{"formula": "CoCuInSb", "sg": "P2/m", "xc": "r2SCAN", "density of electronic states g(E) within roughly 0.2 eV on either side of the Fermi level [states/eV per atom]": 0.483}
{"formula": "SrVSbO6", "sg": "P-1", "case": "P-1 order with 67% unlike pairs", "xc": "PBEsol", "me* [m0]": 2.79}